Computed values

Calculations on Al2Ti5C3 MAX phase with PET-MAD-S 1.6 (machine-learned potential) yield a volume of 13.2 Å³ per atom.
With DFT-LDA, we obtain for MgGaInO4 in R3m a volume of 11.5 Å³ per atom.